First-principles data

trigonal MgCd2Zn3O6 (space group P3m1, no. 156) | LDA (remark: doubtful: the gap is so narrow that the bands may be crossed or inverted) | calculated E_gap: 0.08 eV